First-principles data

When the •Si≡Si3 defect near the Si2N2O/Si(001) interface (1.0 Å from interface 2 on the Si side) is calculated with hybrid DFT (HSE06) (remark: one site in one model; one charge is only metastable; this method failed its lab check), the energy level above the valence band of silicon for a vertical change of charge state from +1 to 0 is 0.22 eV, the Franck-Condon relaxation energy in charge state 0 after the vertical transition from +1 is 0.25 eV and the total mass-weighted displacement, +1/0 is 2.1 amu^½ Å.
When a silicon vacancy near the interface between SiO2 and Si(001) in model 3 (4.8 Å from interface 2 into the Si, bonded to 4 Si atoms) is calculated with hybrid DFT (HSE06) (remark: one site in one model; one charge is only metastable; a nearby site is lower; a lower state of another sort isn't counted; the defect moves or rebonds away from this site; the carrier is trapped on other atoms nearby; not converged with the cell's size; this method missed its lab check), the energy level above the valence band of silicon for a vertical change of charge state from -1 to -2 is 1.48 eV, the Franck-Condon relaxation energy in charge state -2 after the vertical transition from -1 is 0.20 eV, the energy level above the valence band of silicon for a vertical change of charge state from -2 to -1 is 1.06 eV, the Franck-Condon relaxation energy in charge state -1 after the vertical transition from -2 is 0.22 eV and the total mass-weighted displacement, -1/-2 is 3.0 amu^½ Å.
When nitrogen vacancy near the Si3N4/Si(001) interface (at a depth of 1.6 Å in amorphous Si3N4 from interface 2, 3-fold coordinated by Si) is calculated with hybrid DFT (HSE06) (remark: one site in one model; one charge is only metastable; the glass itself may hold the carrier; this method missed its lab check; includes rebonding), the energy level above the valence band of silicon for a vertical change of charge state from 0 to +1 is -0.10 eV, the Franck-Condon relaxation energy in charge state +1 after the vertical transition from 0 is 2.20 eV and the total mass-weighted displacement, +1/0 is 6.9 amu^½ Å.
When interstitial hydrogen near the interface between Si4O5N2 and Si(001) (1.9 Å deep in the amorphous Si4O5N2 measured from interface #2, number of bonds: 1 to N for charge +1 e, 1 to Si for charge -1 e) is calculated with hybrid DFT (HSE06) (remark: one site in one model; one charge is only metastable; this method missed its lab check; includes rebonding), the energy level above the valence band of silicon for a vertical change of charge state from 0 to +1 is 0.17 eV, the Franck-Condon relaxation energy in charge state +1 after the vertical transition from 0 is 1.29 eV and the total mass-weighted displacement, +1/0 is 8.6 amu^½ Å.
When a Si dangling bond (backed by two Si and one O) near the interface of La-doped HfO2/SiO2 on Si(001) (0.5 Å into the Si from interface 1, the upper (001) face of Si against SiO2) is calculated with hybrid DFT (HSE06) (remark: one site in one model; this method failed its lab check), the energy level above the valence band of silicon for a vertical change of charge state from +1 to 0 is 0.69 eV, the Franck-Condon relaxation energy in charge state 0 after the vertical transition from +1 is 0.47 eV and the total mass-weighted displacement, +1/0 is 3.5 amu^½ Å.